According to TM, Ca2MgPt4Ge3 (P-4m2, No. 115) (-2% (110) biaxial strain) has an electronic DOS in a window of about ±0.2 eV centered on the Fermi energy of 0.500 states/eV per atom.

At the DFT (r2SCAN) level, Y3Co2Zn (P4/mmm, No. 123) shows an electronic DOS in a window of about ±0.2 eV centered on the Fermi energy of 0.632 states/eV per atom, a spin polarization ratio near the Fermi energy of 12.19 %, a shear modulus (VRH average) of 39.12 GPa, a VRH Young's modulus of 98.61 GPa, an elastic constant C11 of 129.0 GPa and an elastic constant C12 of 32.77 GPa.

According to WC, BaMnNiP2 (I-4m2, No. 119) has an electronic DOS in a window of about ±0.2 eV centered on the Fermi energy of 0.541 states/eV per atom.

According to optB86b-vdW, SnSi8C (R3m, No. 160) (uniaxial strain ∥ [11-20]: -2.4%) has an electronic DOS in a window of about ±0.2 eV centered on the Fermi energy of 0.119 states/eV per atom.

At the DFT (LDA) level, Co2HfSi2 (I4/mmm, No. 139) shows an electronic DOS in a window of about ±0.2 eV centered on the Fermi energy of 0.526 states/eV per atom.

At the DFT (r2SCAN) level, ZrVNbSb (I4/mmm, No. 139) shows an electronic DOS in a window of about ±0.2 eV centered on the Fermi energy of 0.757 states/eV per atom.

According to r2SCAN+SOC, NpS2 (P4/nmm, No. 129) has an electronic DOS in a window of about ±0.2 eV centered on the Fermi energy of 1.049 states/eV per atom, a largest on-site spin moment of 3.494 μB and a largest magnitude of the atomic orbital moment μL of 1.438 μB.

At the DFT (r2SCAN) level, TaCo2Ni (I-4m2, No. 119) shows an electronic DOS in a window of about ±0.2 eV centered on the Fermi energy of 0.500 states/eV per atom, a mean magnitude of the group velocity on the Fermi surface of 3.765 10⁵ m/s, a spin polarization ratio near the Fermi energy of -33.83 % and a largest on-site spin moment of 1.409 μB.